First-principles data

RbNa5S6 [Amm2] (-1.5% biaxial strain in the (010) plane) was studied in PBEsol, where its hole effective mass (harmonic mean over directions) equals 1.354 m₀.